| Crystal | Symmetry | Case | Theory | Remark | Result |
|---|---|---|---|---|---|
| D023 zirconium trialuminide | I4/mmm | - | LAK | doubtful | mean density of states in a window of roughly ±0.4 eV centred on E_F 0.225 states/eV per atom |
| ordered Hf0.6Ti0.4N | R-3m | - | r²SCAN+SOC | - | mean density of states in a window of roughly ±0.4 eV centred on E_F 0.353 states/eV per atom |
| ordered Mo3Ga0.5Al0.5 | Pm-3 | V_Ga^×, 32-atom cell | GGA-PBEsol | - | mean density of states in a window of roughly ±0.4 eV centred on E_F 0.471 states/eV per atom |
| ordered Ta0.5Nb0.5C | P-6m2 | under +1.5% of biaxial strain in the (0001) plane | GGA-PBE | - | mean density of states in a window of roughly ±0.4 eV centred on E_F 0.775 states/eV per atom |
| TaWS4 (tantalum tungsten sulfide) | - | Cl_S (next to 1 Ta and 2 W) in a sheet, 6.25% Cl | revPBE | - | mean density of states in a window of roughly ±0.4 eV centred on E_F 0.336 states/eV per atom |
| TaVC (tantalum vanadium carbide) | P3m1 | Cl_C, 1 in 9 | GGA-PBE | - | mean density of states in a window of roughly ±0.4 eV centred on E_F 0.575 states/eV per atom |
| WSiGe | Cmmm | Sn_Ge, 8.33% Sn | DFT-LDA | - | mean density of states in a window of roughly ±0.4 eV centred on E_F 0.201 states/eV per atom |
| ZrTi2N3 | P-3m1 | neutral Ti-on-Zr antisite, 24-atom cell | optB88-vdW | - | mean density of states in a window of roughly ±0.4 eV centred on E_F 0.422 states/eV per atom |
| PtPdGeSi | Pmn2_1 | Bi_Si, 12.5% Bi | GGA-PBE | - | mean density of states in a window of roughly ±0.4 eV centred on E_F 0.303 states/eV per atom |
| Nb2AlC MAX phase | P6_3/mmc | Mo_Nb, 1 in 16 | r²SCAN | - | mean density of states in a window of roughly ±0.4 eV centred on E_F 0.351 states/eV per atom |
| ordered PdTe1.25Se0.75 | P3m1 | - | GGA-PBEsol | - | mean density of states in a window of roughly ±0.4 eV centred on E_F 0.454 states/eV per atom; E_mix (ref. PdTe2 and PdSe2, both P-3m1) 2.712 meV/atom |
| LaZr3Si4 | Pm | under -0.75% of biaxial strain in the (001) plane (on the ordered crystal's own axes) | r²SCAN | - | mean density of states in a window of roughly ±0.4 eV centred on E_F 0.430 states/eV per atom |
| CoNiB2 (cobalt nickel boride) | C2/m | Mn_Ni, 1 in 6 | GGA-PBE | doubtful: the average over energy may be far from the value at the Fermi level itself, and can even change the other way | mean density of states in a window of roughly ±0.4 eV centred on E_F 0.446 states/eV per atom |
| L11 PtPd | - | Pd_Pt^×, 32-atom cell | r²SCAN | doubtful | mean density of states in a window of roughly ±0.4 eV centred on E_F 1.484 states/eV per atom |
| NbW2CN2 | P-6m2 | V_N^×, 24-atom cell | GGA-PBE | - | mean density of states in a window of roughly ±0.4 eV centred on E_F 0.326 states/eV per atom |
| ordered Ga2.5Al0.5N2P | P3m1 | Al_P^× (next to 4 Ga), 36-atom cell | GGA-PBE | - | mean density of states in a window of roughly ±0.4 eV centred on E_F 0.104 states/eV per atom |
| Ti4MoN5 (titanium molybdenum nitride) | C2/m | - | GGA-PBEsol | - | mean density of states in a window of roughly ±0.4 eV centred on E_F 0.404 states/eV per atom |
| TaGe2 | P3212 | neutral C interstitial, 27-atom cell | rev-vdW-DF2 | - | mean density of states in a window of roughly ±0.4 eV centred on E_F 0.321 states/eV per atom |
| TiMoS4 | P-6m2 | neutral Mo-on-Ti antisite, 24-atom cell | PBE+D3(BJ) | - | mean density of states in a window of roughly ±0.4 eV centred on E_F 0.342 states/eV per atom |
| intermetallic SrCd | Pm-3m | - | GGA-PBE | - | mean density of states in a window of roughly ±0.4 eV centred on E_F 0.752 states/eV per atom |
| Hf3ZrCN3 | Pmm2 | V_N^× (site 2 of 3), 32-atom cell | GGA-PBEsol | - | mean density of states in a window of roughly ±0.4 eV centred on E_F 0.296 states/eV per atom |
| HfZrTiN3 (hafnium zirconium titanium nitride) | P3m1 | V_Zr^×, 24-atom cell | r²SCAN+SOC | - | mean density of states in a window of roughly ±0.4 eV centred on E_F 0.309 states/eV per atom |
| W | Im-3m | Ti substituting for W, 1 in 32 | r²SCAN | - | mean density of states in a window of roughly ±0.4 eV centred on E_F 0.388 states/eV per atom |
| intermetallic ThSc | P4/mmm | - | r²SCAN+rVV10 | doubtful | mean density of states in a window of roughly ±0.4 eV centred on E_F 1.204 states/eV per atom |
| ordered Zr0.5Ti0.5Ge0.5Si1.5 | C2 | - | r²SCAN | - | mean density of states in a window of roughly ±0.4 eV centred on E_F 0.329 states/eV per atom |
| MoSTe | Pm | - | PBE+D3(BJ) | - | mean density of states in a window of roughly ±0.4 eV centred on E_F 0.379 states/eV per atom |
| ZrMoN2 (zirconium molybdenum nitride) | P-6m2 | - | GGA-PBEsol | - | mean density of states in a window of roughly ±0.4 eV centred on E_F 0.516 states/eV per atom; VRH shear modulus G 137.4 GPa; aggregate Young's modulus Y (VRH) 358.4 GPa; C11 489.4 GPa; C12 198.0 GPa; C13 231.9 GPa |
| SrAg4AsSb | R3m | Ag_As^×, 28-atom cell | GGA-PBEsol | - | mean density of states in a window of roughly ±0.4 eV centred on E_F 0.251 states/eV per atom |
| breithauptite (NiSb) | P63/mmc | - | optB88-vdW | - | mean density of states in a window of roughly ±0.4 eV centred on E_F 0.554 states/eV per atom |
| NiGaS2Cl2 | - | nanosheet | r²SCAN | - | mean density of states in a window of roughly ±0.4 eV centred on E_F 0.318 states/eV per atom; spin polarization P close to the Fermi level 32.66 %; largest local spin magnetic moment μ_spin 0.166 Bohr magnetons |
| Hf2Ti3CN4 | R3m | S_N (site 1 of 4), 25% S | GGA-PBE | - | mean density of states in a window of roughly ±0.4 eV centred on E_F 0.388 states/eV per atom |
| Ta6Ni16Si7 G phase | - | - | GGA-PBEsol | - | mean density of states in a window of roughly ±0.4 eV centred on E_F 0.615 states/eV per atom |